First-principles data

Fe2Ge5Ti4 (Ibam, #72) was studied in PBE, where its average volume per atom equals 14.9 Å3/atom.